DFT results

According to r2SCAN+D3(BJ), a sheet of Janus SnSSe (P3m1) (3 layers) has an energy of cleavage of 0.31 J/m2. According to vdW-DF-C09, a freestanding sheet of TiS₂I₂ (#2) (N = 2 layers) has an energy of cleavage of 0.32 J/m2. According to r2SCAN+D3(BJ), a freestanding sheet of ordered W₀.₅Mo₀.₅S₁.₅Se₀.₅ (#31) (N = 2 layers) has an energy of cleavage of 0.49 J/m2. At the rVV10 level, a sheet of VTe2H (R3m) (2 layers) shows an energy of cleavage of 0.47 J/m2. At the r2SCAN+D3(BJ)-ATM level, a freestanding sheet of ordered W₀.₆Mo₀.₄SSe (#8) (N = 2 layers) shows an energy of cleavage of 0.33 J/m2. According to r2SCAN+D3(BJ), a freestanding sheet of PdSeS (#156) (N = 5 layers) has an energy of cleavage of 0.65 J/m2. According to r2SCAN+rVV10, a sheet of PbSnS2 (P21/c) (3 layers) has an energy of cleavage of 0.55 J/m2. At the r2SCAN+rVV10 level, a freestanding sheet of tungsten ditelluride (WTe₂) (#187) (N = 2 layers) shows an energy of cleavage of 0.37 J/m2. At the r2SCAN+rVV10 level, a freestanding sheet of Ni₂Al₂Se₅ (#164) (1L) (remark: not the ground state; doubtful) shows an energy of cleavage of 0.26 J/m2. At the rVV10 level, a freestanding sheet of ordered Hf₀.₅Ti₀.₅VSe₄ (#12) (1L) shows an energy of cleavage of 0.44 J/m2. At the r2SCAN+D3(BJ) level, a freestanding sheet of Nb₃Te₂ (#139) (N = 2 layers) shows an energy of cleavage of 0.62 J/m2. According to r2SCAN+D3(BJ), a freestanding sheet of KPb₂C₂O₆F (#194) (N = 2 layers) has an energy of cleavage of 0.61 J/m2. According to r2SCAN+D3(BJ), a sheet of Cu2SnCl6 (R3) (2 layers) has an energy of cleavage of 0.27 J/m2. According to BEEF-vdW, a sheet of Sn2Se3Te (Pmn21) (1 layer) has an energy of cleavage of 0.19 J/m2. According to r2SCAN+D3(BJ), a freestanding sheet of VTaCSe₂ (#156) (1L) has an energy of cleavage of 0.54 J/m2. According to r2SCAN+rVV10, a freestanding sheet of CrSb₃S₈ (#166) (N = 2 layers) has an energy of cleavage of 0.31 J/m2. At the r2SCAN+rVV10 level, a freestanding sheet of CrPd₂O₆ (#12) (N = 2 layers) shows an energy of cleavage of 0.42 J/m2. At the r2SCAN+rVV10 level, a freestanding sheet of Mg₂MnCl₆ (#12) (1L) shows an energy of cleavage of 0.19 J/m2. According to vdW-DF3-opt2, a sheet of Hf3Te2 (I4/mmm) (2 layers) has an energy of cleavage of 0.50 J/m2. At the r2SCAN+rVV10+SOC level, a freestanding sheet of TiSnTaS₆ (#8) (1L) shows an energy of cleavage of 0.31 J/m2. According to PET-MAD-S 1.6+D3(BJ) (machine-learned potential), a sheet of InGaSeTe (P63mc) (3 layers) has an energy of cleavage of 0.30 J/m2. According to r2SCAN+D3(BJ)-ATM, a freestanding sheet of ZrP₂O₆F₂ (#164) (1L) has an energy of cleavage of 0.23 J/m2. According to rev-vdW-DF2, a freestanding sheet of alpha-germanium monosulfide (N = 4 layers) has an energy of cleavage of 0.48 J/m2. At the r2SCAN+D3(BJ) level, a freestanding sheet of ScSb₃Se₄Te₂ (#6) (N = 2 layers) shows an energy of cleavage of 0.42 J/m2. According to PET-OMat-S+D3(BJ) (machine-learned potential), a sheet of W5S7Se3 (Cm) (2 layers) has an energy of cleavage of 0.54 J/m2. According to rVV10, a freestanding sheet of arsenic trioxide (As₂O₃) (#4) (N = 2 layers) has an energy of cleavage of 0.36 J/m2. According to DFT (LDA), a freestanding sheet of SiBiTe₃ (#162) (N = 2 layers) has an energy of cleavage of 0.19 J/m2. At the r2SCAN+D3(BJ) level, a sheet of La2PbI2 (P-3m1) (2 layers) shows an energy of cleavage of 0.20 J/m2. According to r2SCAN+rVV10, a sheet of Pt2Se3Te (C2/m) (2 layers) has an energy of cleavage of 0.41 J/m2. At the rev-vdW-DF2 level, a sheet of As3Se4 (R-3m) (2 layers) (remark: doubtful) shows an energy of cleavage of 0.36 J/m2. According to r2SCAN+rVV10, a freestanding sheet of HfSnSSe₃ (#6) (1L) has an energy of cleavage of 0.27 J/m2. According to vdW-DF-C09, a freestanding sheet of CaOCl (#12) (N = 2 layers) has an energy of cleavage of 0.35 J/m2.